Relaxed structures from a DFT study of Ti on Al's site next to Zn on Al's site in AlN (P63mc)

They can include metastable forms and reference structures, such as a clean host or a free molecule. Learned potentials proposed many of the starting structures, and made any amorphous part.

A periodic cell (Al148N150TiZn, charge +1, net moment 1 μB), relaxed in HSE06:
300
Lattice="15.5237 0 0 -7.7618 13.4439 0 0 0 14.9044" pbc="T T T"
N -0.003 1.793 1.893
N 3.104 1.792 1.897
N 6.212 1.794 1.894
N 9.316 1.791 1.894
N 12.419 1.79 1.895
N -1.551 4.471 1.893
N 1.552 4.48 1.896
N 4.657 4.481 1.896
N 7.762 4.478 1.894
N 10.865 4.471 1.894
N -3.103 7.129 1.884
N 0 7.17 1.897
N 3.105 7.171 1.896
N 6.209 7.171 1.897
N 9.313 7.163 1.892
N -4.691 9.878 1.91
N -1.516 9.878 1.884
N 1.562 9.862 1.893
N 4.655 9.861 1.893
N 7.748 9.863 1.893
N 3.106 12.549 1.895
N 6.207 12.549 1.896
N -6.22 12.557 1.893
N -3.099 12.552 1.892
N 0.008 12.554 1.894
Al 1.547 0.906 2.486
Al 4.66 0.909 2.485
Al 7.766 0.904 2.483
Al 10.868 0.895 2.482
Al 13.97 0.896 2.483
Al 0.004 3.578 2.483
Al 3.106 3.586 2.483
Al 6.208 3.585 2.482
Al 9.309 3.577 2.483
Al 12.419 3.576 2.483
Al -1.522 6.241 2.492
Al 10.838 6.242 2.49
Al 1.561 6.268 2.484
Al 4.657 6.272 2.483
Al 7.752 6.265 2.485
Al 9.262 8.943 2.495
Ti -3.091 8.954 2.451
Al 0.044 8.953 2.492
Al 3.113 8.962 2.483
Al 6.198 8.962 2.486
Al -4.667 11.706 2.495
Al -1.54 11.692 2.49
Al 1.56 11.655 2.483
Al 4.657 11.652 2.483
Al 7.755 11.655 2.486
N -3.001 8.903 4.332
N 1.543 0.914 4.382
N 4.668 0.915 4.381
N 7.764 0.898 4.381
N 10.866 0.896 4.38
N 13.97 0.897 4.381
N 0.001 3.585 4.38
N 3.105 3.588 4.38
N 6.209 3.585 4.379
N 9.314 3.582 4.381
N 12.419 3.583 4.381
N -1.541 6.255 4.381
N 1.554 6.273 4.38
N 4.655 6.272 4.38
N 7.751 6.255 4.381
N 10.866 6.268 4.381
N 9.214 8.899 4.374
N 0.022 8.961 4.381
N 3.105 8.961 4.38
N 6.189 8.961 4.382
N -1.548 11.655 4.381
N 1.554 11.652 4.381
N 4.655 11.652 4.381
N 7.76 11.652 4.384
N -4.653 11.77 4.374
Zn -4.688 9.876 4.845
Al -0.006 1.798 4.969
Al 3.104 1.797 4.966
Al 6.215 1.801 4.969
Al 9.316 1.791 4.969
Al 12.417 1.789 4.968
Al -1.548 4.466 4.972
Al 1.554 4.48 4.967
Al 4.657 4.481 4.966
Al 7.757 4.472 4.969
Al 10.865 4.469 4.971
Al -3.094 7.126 4.972
Al 9.297 7.146 4.974
Al 0.008 7.165 4.971
Al 3.106 7.169 4.967
Al 6.206 7.168 4.966
Al -1.509 9.872 4.972
Al 1.567 9.863 4.972
Al 4.65 9.861 4.969
Al 7.735 9.859 4.972
Al 6.206 12.55 4.968
Al -6.223 12.57 4.972
Al -3.093 12.574 4.974
Al 0.009 12.555 4.971
Al 3.107 12.55 4.968
N -0.005 1.797 6.867
N 3.104 1.794 6.866
N 6.213 1.795 6.866
N 9.315 1.792 6.866
N 12.417 1.793 6.865
N -1.554 4.479 6.868
N 1.551 4.482 6.865
N 4.657 4.481 6.865
N 7.761 4.476 6.866
N 10.866 4.481 6.867
N -3.103 7.165 6.861
N -0.002 7.171 6.868
N 3.103 7.171 6.865
N 6.208 7.17 6.866
N 9.31 7.158 6.871
N -1.547 9.86 6.861
N 1.553 9.861 6.868
N 4.651 9.861 6.867
N 7.748 9.861 6.87
N 0 12.548 6.867
N 3.103 12.549 6.865
N 6.206 12.549 6.866
N -6.219 12.558 6.87
N -3.097 12.557 6.871
N -4.663 9.862 7.043
Al 1.546 0.91 7.454
Al 4.661 0.91 7.454
Al 7.763 0.899 7.453
Al 10.866 0.896 7.453
Al 13.968 0.897 7.453
Al 0 3.586 7.455
Al 3.104 3.587 7.451
Al 6.208 3.586 7.454
Al 9.313 3.582 7.453
Al 12.418 3.581 7.454
Al -1.546 6.264 7.456
Al 1.555 6.272 7.453
Al 4.655 6.273 7.451
Al 7.752 6.263 7.454
Al 10.863 6.268 7.458
Al -3.054 8.933 7.464
Al 9.255 8.932 7.461
Al 0.011 8.961 7.456
Al 3.104 8.962 7.455
Al 6.195 8.961 7.454
Al -4.66 11.718 7.462
Al -1.549 11.657 7.458
Al 1.555 11.654 7.454
Al 4.654 11.653 7.453
Al 7.754 11.656 7.456
N 10.866 0.896 9.35
N 13.97 0.897 9.35
N 3.104 3.586 9.349
N 1.551 6.274 9.349
N 4.655 6.274 9.349
N 4.656 11.652 9.35
N 1.551 0.899 9.35
N 4.657 0.898 9.351
N 7.761 0.897 9.35
N -0.001 3.587 9.351
N 6.208 3.586 9.35
N 9.313 3.585 9.35
N 12.418 3.585 9.351
N -1.555 6.275 9.353
N 7.76 6.273 9.351
N 10.867 6.274 9.354
N -3.105 8.963 9.356
N -0.003 8.964 9.353
N 3.103 8.962 9.351
N 6.206 8.962 9.35
N 9.311 8.962 9.356
N -4.658 11.654 9.356
N -1.553 11.65 9.354
N 1.552 11.652 9.351
N 7.759 11.653 9.352
Al -0.003 1.794 9.936
Al 3.103 1.796 9.936
Al 6.21 1.795 9.937
Al 9.314 1.792 9.936
Al 12.418 1.791 9.936
Al -1.553 4.478 9.937
Al 1.553 4.482 9.936
Al 4.656 4.482 9.936
Al 7.76 4.479 9.937
Al 10.865 4.476 9.936
Al -3.106 7.162 9.946
Al 0.002 7.169 9.937
Al 3.104 7.169 9.936
Al 6.206 7.169 9.936
Al 9.31 7.161 9.94
Al -4.661 9.861 9.941
Al -1.546 9.864 9.946
Al 1.555 9.861 9.937
Al 4.654 9.86 9.936
Al 7.751 9.864 9.939
Al 3.105 12.549 9.936
Al -6.22 12.555 9.939
Al -3.099 12.555 9.94
Al 0.004 12.551 9.936
Al 6.205 12.55 9.936
N -0.001 1.793 11.833
N 3.104 1.794 11.833
N 6.209 1.793 11.833
N 9.314 1.792 11.832
N 12.418 1.792 11.833
N -1.553 4.481 11.834
N 1.552 4.482 11.833
N 4.656 4.482 11.833
N 7.761 4.481 11.833
N 10.866 4.48 11.833
N -3.106 7.173 11.846
N 0 7.17 11.834
N 3.104 7.17 11.833
N 6.208 7.17 11.833
N 9.312 7.17 11.836
N -4.658 9.859 11.842
N -1.555 9.858 11.846
N 1.552 9.86 11.834
N 4.656 9.86 11.833
N 7.76 9.859 11.835
N -6.211 12.548 11.835
N -3.106 12.549 11.836
N 0 12.548 11.833
N 3.104 12.548 11.833
N 6.208 12.548 11.833
Al 1.551 0.9 12.418
Al 4.656 0.902 12.419
Al 7.762 0.899 12.418
Al 10.866 0.896 12.418
Al 13.97 0.896 12.419
Al 0.001 3.584 12.417
Al 3.105 3.586 12.419
Al 6.208 3.586 12.418
Al 9.312 3.583 12.418
Al 12.418 3.582 12.418
Al -1.547 6.269 12.416
Al 1.555 6.272 12.419
Al 4.656 6.273 12.419
Al 7.756 6.271 12.419
Al 10.86 6.268 12.416
Al -3.107 8.964 12.425
Al 0.007 8.96 12.416
Al 3.106 8.962 12.417
Al 6.205 8.961 12.418
Al 9.307 8.961 12.419
Al -4.66 11.658 12.419
Al -1.551 11.659 12.416
Al 1.554 11.653 12.418
Al 4.656 11.652 12.419
Al 7.758 11.653 12.419
N 1.552 0.898 14.315
N 4.656 0.898 14.316
N 7.762 0.898 14.315
N 10.866 0.896 14.316
N 13.971 0.896 14.316
N 0.001 3.585 14.315
N 3.105 3.585 14.317
N 6.208 3.586 14.316
N 9.312 3.584 14.315
N 12.418 3.584 14.316
N -1.548 6.27 14.316
N 1.553 6.273 14.317
N 4.657 6.273 14.317
N 7.759 6.273 14.316
N 10.862 6.27 14.316
N -3.108 8.964 14.349
N 0.005 8.96 14.316
N 3.106 8.962 14.315
N 6.207 8.961 14.315
N 9.31 8.961 14.321
N -4.659 11.655 14.321
N -1.551 11.657 14.316
N 1.552 11.652 14.316
N 4.657 11.651 14.316
N 7.761 11.652 14.316
Al -0.002 1.792 14.901
Al 3.104 1.795 14.903
Al 6.21 1.795 14.901
Al 9.315 1.792 14.9
Al 12.419 1.79 14.901
Al -1.551 4.472 14.899
Al 1.553 4.479 14.902
Al 4.657 4.481 14.902
Al 7.76 4.479 14.901
Al 10.864 4.472 14.9
Al -3.105 7.148 14.865
Al 0.006 7.167 14.9
Al 3.107 7.17 14.902
Al 6.207 7.17 14.903
Al 9.307 7.165 14.898
Al -4.677 9.87 14.881
Al -1.534 9.87 14.865
Al 1.561 9.861 14.899
Al 4.656 9.86 14.901
Al 7.751 9.862 14.9
Al 3.107 12.549 14.901
Al 6.207 12.549 14.903
Al -6.217 12.555 14.9
Al -3.104 12.556 14.898
Al 0.007 12.554 14.9

A periodic cell (Al148N150TiZn), relaxed in HSE06:
300
Lattice="15.5237 0 0 -7.7618 13.4439 0 0 0 14.9044" pbc="T T T"
Al 3.103 1.794 -0.001
Al 12.418 1.791 -0.001
Al 1.553 4.48 -0.001
Al 4.656 4.482 0
Al 0.004 7.168 -0.001
Al 3.106 7.17 -0.001
Al 6.207 7.171 -0.001
Al 3.106 12.549 -0.001
N -0.004 1.794 1.894
N 3.103 1.793 1.897
N 6.211 1.794 1.895
N 9.315 1.792 1.896
N 12.418 1.792 1.897
N -1.551 4.473 1.895
N 1.551 4.481 1.898
N 4.656 4.482 1.897
N 7.761 4.479 1.895
N 10.864 4.472 1.895
N -3.105 7.129 1.879
N -0.001 7.171 1.9
N 3.104 7.171 1.898
N 6.208 7.171 1.897
N 9.313 7.163 1.881
N -4.697 9.882 1.881
N -1.518 9.88 1.879
N 1.56 9.862 1.895
N 4.654 9.862 1.894
N 7.744 9.866 1.879
N 3.105 12.549 1.897
N -6.225 12.56 1.879
N -3.1 12.552 1.881
N 0.007 12.555 1.895
N 6.205 12.55 1.895
Al 1.547 0.9 2.487
Al 4.657 0.902 2.487
Al 7.763 0.903 2.485
Al 10.867 0.896 2.484
Al 13.97 0.895 2.485
Al 0.003 3.579 2.486
Al 3.105 3.584 2.486
Al 6.208 3.586 2.485
Al 9.309 3.58 2.485
Al 12.418 3.579 2.486
Al -1.53 6.247 2.496
Al 10.836 6.249 2.49
Al 1.559 6.27 2.487
Al 4.658 6.274 2.486
Al 7.757 6.271 2.487
Ti -3.105 8.962 2.457
Al 0.035 8.956 2.496
Al 3.111 8.963 2.486
Al 6.203 8.966 2.487
Al 9.266 8.952 2.496
Al -4.672 11.698 2.496
Al -1.546 11.689 2.49
Al 1.557 11.655 2.486
Al 4.657 11.652 2.485
Al 7.758 11.653 2.483
N -2.993 8.898 4.312
N 9.212 8.902 4.342
N -4.656 11.77 4.342
N 1.541 0.914 4.382
N 4.668 0.913 4.382
N 7.764 0.898 4.382
N 10.866 0.897 4.382
N 13.968 0.898 4.382
N 0 3.585 4.382
N 3.104 3.587 4.382
N 6.209 3.585 4.381
N 9.314 3.582 4.382
N 12.418 3.583 4.383
N -1.542 6.255 4.384
N 1.553 6.273 4.383
N 4.655 6.273 4.382
N 7.753 6.255 4.382
N 10.866 6.27 4.38
N 0.021 8.963 4.384
N 3.104 8.963 4.382
N 6.188 8.964 4.382
N -1.55 11.654 4.38
N 1.553 11.653 4.383
N 4.654 11.653 4.382
N 7.759 11.653 4.38
Al -0.004 1.794 4.971
Al 3.104 1.791 4.966
Al 6.212 1.797 4.971
Al 9.315 1.792 4.971
Al 12.418 1.79 4.97
Al -1.55 4.469 4.975
Al 1.553 4.479 4.969
Al 4.657 4.481 4.968
Al 7.759 4.477 4.971
Al 10.864 4.477 4.973
Al -3.098 7.14 4.976
Al 0.004 7.168 4.974
Al 3.107 7.17 4.969
Al 6.21 7.171 4.966
Al 9.3 7.172 4.971
Zn -4.695 9.881 4.997
Al -1.523 9.868 4.976
Al 1.564 9.862 4.975
Al 4.653 9.861 4.971
Al 7.755 9.852 4.967
Al 3.106 12.55 4.97
Al 6.211 12.546 4.968
Al -6.207 12.557 4.967
Al -3.114 12.559 4.971
Al 0.002 12.552 4.973
N -0.003 1.794 6.869
N 3.105 1.793 6.866
N 6.211 1.794 6.869
N 9.314 1.792 6.868
N 12.418 1.793 6.867
N -1.553 4.48 6.871
N 1.551 4.482 6.867
N 4.657 4.481 6.866
N 7.761 4.479 6.869
N 10.867 4.482 6.869
N -3.102 7.17 6.866
N 0 7.17 6.87
N 3.104 7.171 6.867
N 6.208 7.17 6.866
N 9.313 7.166 6.872
N -1.551 9.856 6.866
N 1.553 9.86 6.871
N 4.654 9.86 6.869
N 7.759 9.858 6.87
N -0.001 12.547 6.869
N 3.104 12.548 6.867
N 6.209 12.548 6.867
N -6.21 12.55 6.87
N -3.103 12.551 6.872
N -4.651 9.855 7.006
Al 1.552 0.895 7.451
Al 4.657 0.897 7.452
Al 7.761 0.897 7.453
Al 10.866 0.896 7.453
Al 13.971 0.895 7.452
Al 0.001 3.584 7.455
Al 3.105 3.584 7.451
Al 6.209 3.585 7.453
Al 9.313 3.585 7.453
Al 12.418 3.584 7.455
Al -1.552 6.273 7.457
Al 1.554 6.273 7.454
Al 4.658 6.274 7.451
Al 7.761 6.274 7.452
Al 10.864 6.278 7.456
Al -3.107 8.964 7.474
Al 0.001 8.963 7.457
Al 3.106 8.962 7.455
Al 6.21 8.963 7.451
Al 9.317 8.964 7.466
Al -4.657 11.649 7.466
Al 7.765 11.649 7.45
Al -1.558 11.651 7.456
Al 1.552 11.653 7.455
Al 4.658 11.652 7.452
N 3.104 3.587 9.349
N 4.655 6.273 9.349
N 1.55 0.901 9.35
N 4.658 0.9 9.351
N 7.762 0.897 9.351
N 10.866 0.897 9.351
N 13.97 0.897 9.35
N 0 3.586 9.352
N 6.208 3.586 9.351
N 9.314 3.585 9.351
N 12.418 3.584 9.352
N -1.552 6.272 9.356
N 1.552 6.274 9.351
N 7.759 6.271 9.351
N 10.868 6.274 9.356
N -3.089 8.953 9.377
N 0.002 8.963 9.356
N 3.104 8.962 9.352
N 6.204 8.962 9.35
N 9.301 8.955 9.372
N -1.552 11.65 9.356
N -4.657 11.667 9.372
N 1.553 11.652 9.352
N 4.655 11.652 9.35
N 7.76 11.652 9.351
Al -0.001 1.793 9.934
Al 3.104 1.794 9.933
Al 6.209 1.794 9.935
Al 9.314 1.793 9.936
Al 12.418 1.792 9.936
Al -1.552 4.479 9.936
Al 1.553 4.481 9.936
Al 4.656 4.482 9.935
Al 7.76 4.481 9.935
Al 10.866 4.48 9.935
Al -3.103 7.167 9.947
Al 0.001 7.169 9.936
Al 3.105 7.17 9.936
Al 6.208 7.17 9.934
Al 9.31 7.167 9.938
Al -4.658 9.859 9.915
Al -1.549 9.859 9.947
Al 1.554 9.86 9.936
Al 4.656 9.859 9.934
Al 7.756 9.859 9.937
Al 0 12.549 9.935
Al 3.105 12.548 9.936
Al 6.209 12.548 9.933
Al -6.213 12.552 9.937
Al -3.105 12.553 9.938
N -0.003 1.794 11.832
N 3.104 1.795 11.832
N 6.21 1.794 11.833
N 9.314 1.792 11.833
N 12.418 1.793 11.834
N -1.553 4.48 11.835
N 1.552 4.482 11.834
N 4.656 4.482 11.834
N 7.761 4.48 11.833
N 10.866 4.478 11.833
N -3.105 7.167 11.849
N 0.001 7.169 11.836
N 3.104 7.17 11.834
N 6.207 7.17 11.832
N 9.311 7.165 11.837
N -4.657 9.859 11.833
N -1.55 9.86 11.849
N 1.553 9.86 11.835
N 4.654 9.86 11.832
N 7.755 9.861 11.835
N 0.002 12.55 11.833
N 3.104 12.549 11.834
N 6.206 12.55 11.831
N -6.215 12.552 11.835
N -3.102 12.552 11.837
Al 1.551 0.9 12.416
Al 4.656 0.901 12.417
Al 7.761 0.899 12.418
Al 10.866 0.896 12.419
Al 13.97 0.896 12.418
Al 0.001 3.584 12.418
Al 3.105 3.585 12.419
Al 6.208 3.586 12.419
Al 9.312 3.584 12.418
Al 12.418 3.583 12.418
Al -1.548 6.269 12.417
Al 1.554 6.272 12.42
Al 4.657 6.274 12.419
Al 7.757 6.272 12.417
Al 10.861 6.268 12.415
Al -3.109 8.965 12.413
Al 0.006 8.961 12.417
Al 3.106 8.963 12.418
Al 6.206 8.962 12.416
Al 9.309 8.963 12.405
Al -4.66 11.656 12.405
Al -1.55 11.659 12.415
Al 1.553 11.653 12.418
Al 4.656 11.652 12.418
Al 7.757 11.654 12.415
N 1.551 0.902 14.312
N 4.656 0.901 14.314
N 7.761 0.898 14.316
N 10.865 0.897 14.317
N 13.97 0.897 14.316
N 0 3.585 14.316
N 3.104 3.586 14.318
N 6.208 3.586 14.316
N 9.312 3.584 14.316
N 12.418 3.585 14.317
N -1.548 6.27 14.318
N 1.553 6.274 14.319
N 4.656 6.273 14.318
N 7.757 6.272 14.314
N 10.862 6.268 14.313
N -3.107 8.964 14.337
N 0.005 8.96 14.318
N 3.104 8.962 14.316
N 6.204 8.961 14.312
N 9.307 8.961 14.307
N -4.66 11.658 14.307
N -1.55 11.658 14.313
N 1.552 11.652 14.317
N 4.655 11.652 14.316
N 7.757 11.654 14.31
Al -0.001 1.792 14.902
Al 6.208 1.795 14.903
Al 9.314 1.793 14.902
Al -1.551 4.475 14.902
Al 7.759 4.481 14.903
Al 10.863 4.475 14.901
Al -3.107 7.153 14.865
Al 9.307 7.168 14.894
Al -4.678 9.871 14.87
Al -1.539 9.869 14.865
Al 1.559 9.861 14.902
Al 4.657 9.86 14.902
Al 7.752 9.862 14.893
Al 6.208 12.549 14.903
Al -6.217 12.554 14.893
Al -3.107 12.554 14.894
Al 0.004 12.553 14.901

A periodic cell (Al148N150TiZn, charge -1, net moment 1 μB), relaxed in HSE06:
300
Lattice="15.5237 0 0 -7.7618 13.4439 0 0 0 14.9044" pbc="T T T"
Al -0.003 1.791 0.001
Al 3.103 1.794 0.001
Al -1.551 4.484 0.001
Al 1.552 4.48 0.001
Al 4.655 4.481 0
Al 7.757 4.485 0.001
Al -3.107 7.168 -0.001
Al -0.008 7.159 0
Al 6.209 7.165 0.001
Al 9.312 7.169 -0.001
Al -4.661 9.859 -0.001
Al -6.207 12.548 0.001
Al -3.119 12.547 0
N 0.004 1.795 1.9
N 3.101 1.795 1.899
N 6.192 1.815 1.897
N 9.309 1.797 1.905
N 12.437 1.82 1.902
N -1.55 4.483 1.9
N 1.552 4.478 1.899
N 4.655 4.48 1.899
N 7.757 4.485 1.901
N 10.865 4.484 1.9
N -0.014 7.142 1.898
N 3.115 7.145 1.897
N -3.108 7.168 1.899
N 6.21 7.165 1.901
N 9.312 7.17 1.899
N 1.541 9.719 1.859
N -4.661 9.858 1.899
N -1.557 9.857 1.897
N 4.658 9.853 1.905
N 7.763 9.857 1.9
N -6.207 12.55 1.9
N -3.137 12.55 1.898
N -0.127 12.609 1.859
N 6.242 12.551 1.902
N 3.219 12.615 2.041
Ti 1.594 11.676 2.335
Al 1.551 0.897 2.484
Al 4.653 0.898 2.481
Al 7.741 0.915 2.483
Al 10.888 0.944 2.508
Al 13.972 0.897 2.482
Al 0 3.585 2.484
Al 3.104 3.585 2.484
Al 6.205 3.593 2.486
Al 9.311 3.587 2.483
Al 12.424 3.596 2.486
Al -1.56 6.267 2.488
Al 1.551 6.271 2.481
Al 4.661 6.267 2.486
Al 7.762 6.274 2.486
Al 10.863 6.274 2.484
Al -0.014 8.931 2.486
Al 3.11 8.936 2.483
Al -3.108 8.962 2.482
Al 6.209 8.959 2.483
Al 9.312 8.961 2.484
Al -4.668 11.65 2.488
Al 4.708 11.648 2.508
Al -1.588 11.657 2.486
Al 7.773 11.651 2.486
N 1.554 0.897 4.384
N 4.656 0.897 4.382
N 7.758 0.905 4.383
N 10.873 0.927 4.408
N 13.974 0.899 4.386
N 0.001 3.587 4.384
N 3.105 3.586 4.384
N 6.208 3.589 4.386
N 9.312 3.592 4.384
N 12.422 3.595 4.387
N -1.554 6.275 4.387
N 1.552 6.273 4.382
N 4.659 6.272 4.386
N 7.763 6.275 4.384
N 10.866 6.276 4.383
N -3.106 8.963 4.382
N -0.004 8.958 4.385
N 3.11 8.956 4.383
N 6.214 8.958 4.384
N 9.315 8.962 4.383
N 4.686 11.643 4.408
N -4.658 11.65 4.387
N -1.559 11.651 4.385
N 1.554 11.653 4.43
N 7.771 11.65 4.387
Al 3.112 12.552 4.944
Al 0.001 1.794 4.967
Al 3.105 1.793 4.968
Al 6.208 1.794 4.969
Al 9.312 1.797 4.973
Al 12.426 1.802 4.978
Al -1.551 4.484 4.971
Al 1.552 4.482 4.968
Al 4.656 4.482 4.971
Al 7.761 4.483 4.969
Al 10.866 4.483 4.968
Al -3.106 7.171 4.969
Al 0 7.171 4.97
Al 3.105 7.169 4.969
Al 6.21 7.17 4.969
Al 9.314 7.171 4.969
Al -4.657 9.858 4.969
Al -1.551 9.86 4.967
Al 1.557 9.866 4.959
Al 4.66 9.856 4.973
Al 7.763 9.859 4.968
Al -6.206 12.549 4.971
Al -3.105 12.549 4.97
Al 0.007 12.549 4.959
Al 6.221 12.55 4.978
N 0.004 1.795 6.865
N 3.104 1.794 6.866
N 6.207 1.795 6.866
N 9.311 1.796 6.871
N 12.425 1.799 6.873
N -1.551 4.483 6.868
N 1.553 4.481 6.866
N 4.656 4.481 6.868
N 7.761 4.483 6.867
N 10.866 4.484 6.866
N -3.106 7.171 6.867
N -0.001 7.169 6.868
N 3.105 7.167 6.866
N 6.21 7.169 6.867
N 9.314 7.171 6.867
N -4.658 9.859 6.867
N -1.553 9.859 6.867
N 1.552 9.852 6.866
N 4.658 9.855 6.871
N 7.763 9.858 6.866
N -6.207 12.549 6.868
N -3.107 12.549 6.868
N -0.007 12.552 6.866
N 3.113 12.553 6.859
N 6.218 12.551 6.873
Al 10.868 0.895 7.447
Al 1.556 11.654 7.431
Al 4.656 11.655 7.447
Al 1.553 0.897 7.453
Al 4.657 0.897 7.452
Al 7.76 0.895 7.452
Al 13.975 0.899 7.454
Al 0.001 3.586 7.453
Al 3.104 3.585 7.453
Al 6.209 3.586 7.453
Al 9.314 3.587 7.453
Al 12.419 3.588 7.454
Al -1.553 6.275 7.453
Al 1.552 6.274 7.452
Al 4.657 6.274 7.453
Al 7.761 6.274 7.454
Al 10.866 6.274 7.454
Al -3.104 8.963 7.452
Al 0.002 8.964 7.451
Al 3.102 8.962 7.452
Al 6.21 8.963 7.453
Al 9.314 8.963 7.454
Al -4.657 11.651 7.453
Al -1.551 11.654 7.451
Al 7.764 11.651 7.454
N 1.552 0.897 9.35
N 4.655 0.898 9.348
N 7.759 0.897 9.347
N 10.867 0.896 9.345
N 13.975 0.899 9.346
N 0 3.586 9.35
N 6.209 3.586 9.349
N 9.314 3.589 9.347
N 12.418 3.589 9.349
N -1.554 6.274 9.349
N 1.552 6.272 9.348
N 4.657 6.274 9.349
N -3.107 8.962 9.349
N -0.001 8.962 9.349
N 3.103 8.961 9.347
N 6.212 8.961 9.347
N 7.764 11.65 9.349
N -4.658 11.651 9.349
N -1.554 11.652 9.349
N 1.553 11.652 9.337
N 4.656 11.653 9.345
N 3.104 3.585 9.35
N 7.762 6.274 9.35
N 10.865 6.274 9.351
N 9.314 8.962 9.351
Al -0.001 1.792 9.939
Al 3.104 1.793 9.938
Al 6.209 1.792 9.935
Al 9.314 1.793 9.93
Al 12.419 1.792 9.932
Al -1.553 4.481 9.937
Al 1.551 4.482 9.938
Al 4.657 4.482 9.936
Al 7.762 4.481 9.937
Al 10.866 4.481 9.939
Al -3.106 7.17 9.937
Al 0 7.17 9.934
Al 3.104 7.171 9.935
Al 6.209 7.171 9.937
Al 9.313 7.17 9.939
Al -4.658 9.859 9.937
Al -1.553 9.859 9.933
Al 1.553 9.865 9.936
Al 4.657 9.86 9.93
Al 7.76 9.859 9.939
Al -6.211 12.548 9.937
Al -3.105 12.548 9.934
Al 0.005 12.546 9.936
Al 3.101 12.546 9.944
Al 6.208 12.549 9.932
N 0.001 1.794 11.835
N 3.103 1.793 11.834
N 6.204 1.795 11.83
N 9.308 1.798 11.817
N 12.426 1.796 11.82
N -1.552 4.481 11.832
N 1.552 4.481 11.834
N 4.655 4.481 11.832
N 7.76 4.483 11.832
N 10.865 4.481 11.835
N -3.107 7.169 11.834
N -0.002 7.165 11.827
N 3.103 7.165 11.83
N 6.209 7.169 11.832
N 9.313 7.17 11.835
N -4.659 9.858 11.834
N -1.558 9.857 11.827
N 1.55 9.857 11.832
N 4.658 9.851 11.817
N 7.76 9.859 11.835
N -6.21 12.549 11.832
N -3.111 12.55 11.827
N -0.003 12.548 11.832
N 3.099 12.545 11.842
N 6.216 12.553 11.82
Al 1.55 0.896 12.422
Al 4.656 0.896 12.42
Al 7.764 0.9 12.412
Al 10.866 0.905 12.429
Al 13.967 0.894 12.421
Al -0.002 3.585 12.422
Al 3.104 3.585 12.421
Al 6.209 3.585 12.419
Al 9.312 3.581 12.425
Al 12.419 3.581 12.423
Al -1.554 6.272 12.42
Al 1.551 6.274 12.42
Al 4.656 6.274 12.419
Al 7.76 6.273 12.422
Al 10.865 6.272 12.423
Al -3.107 8.962 12.422
Al -0.004 8.959 12.414
Al 3.109 8.963 12.412
Al 6.205 8.964 12.425
Al 9.311 8.963 12.423
Al 4.664 11.647 12.429
Al -4.66 11.652 12.42
Al -1.558 11.651 12.414
Al 7.758 11.654 12.423
Al 1.547 11.649 12.463
N 1.553 0.898 14.32
N 4.653 0.898 14.318
N 7.754 0.912 14.304
N 13.974 0.898 14.319
N 10.866 1.022 14.28
N 0.001 3.586 14.32
N 3.104 3.585 14.318
N 6.204 3.59 14.316
N 9.301 3.604 14.321
N 12.429 3.605 14.317
N -1.558 6.27 14.315
N 1.551 6.27 14.318
N 4.658 6.268 14.316
N 7.76 6.274 14.319
N 10.864 6.275 14.32
N -0.026 8.932 14.302
N 3.114 8.949 14.304
N 6.218 8.943 14.321
N -3.112 8.959 14.319
N 9.313 8.961 14.32
N -4.664 11.65 14.315
N -1.592 11.646 14.302
N 1.442 11.589 14.345
N 4.765 11.59 14.28
N 7.783 11.651 14.317
Al 6.207 1.797 14.903
Al 9.318 1.799 14.9
Al 12.414 1.803 14.901
Al 10.865 4.478 14.901
Al 3.107 7.167 14.903
Al 1.539 9.815 14.882
Al -1.555 9.858 14.898
Al 4.664 9.86 14.9
Al 7.758 9.86 14.901
Al 6.216 12.539 14.901
Al -0.046 12.559 14.882
Zn 3.13 12.563 14.901
